DFT results

Cd3S2Se in Imm2, No. 44 was studied in HSEsol, where its calculated Eg (direct) equals 1.735 eV.
GdRu4Sn6 in I-42m, No. 121 was studied in PBE+U, where its net magnetization equals 0.00 μB/atom.
Within r2SCAN, MoAl2 in P4/mmm is found to have a lowest zone-centre optic mode frequency (negative when imaginary) of 161.9 cm⁻¹.
NbTi2MoS8 in P-6m2, No. 187 was studied in PBE+D3(BJ), where its a-axis lattice constant equals 3.261 Å, its c equals 23.51 Å, its volumetric mass density equals 4.149 g/cm3, its average nearest-neighbor distance ⟨dNN⟩ equals 2.426 Å, its minimum first-shell distance around Nb equals 2.456 Å and its longest Nb bond length in the first coordination shell equals 2.456 Å.
Sn2ZrTiO6 in P4mm was studied in MACE-MPA-0 (machine-learned potential) (remark: doubtful: it relaxed to a cell whose proportions differ from the given one's by over 8%), where its lowest zone-centre optic mode frequency (negative when imaginary) equals -38.89 cm⁻¹.
Within r2SCAN, FePt2Ni in P4/mmm (+1% biaxial strain in the (110) plane) is found to have a DOS near EF (about ±0.2 eV) of 0.562 states/eV per atom, a spin polarization near the Fermi level of -49.79 % and a maximum local spin moment of 3.466 μ_B.
ordered Sn0.5Ge0.5 in P6_3mc, No. 186 was studied in PET-MAD-S 1.6 (machine-learned potential), where its ΔE relative to I-4m2 equals -255.3 meV per atom.
Within TPSS, ordered PbS0.5Se0.5 in P4/mmm, No. 123 is found to have a lowest zone-centre optic mode frequency (negative when imaginary) of 21.03 cm⁻¹.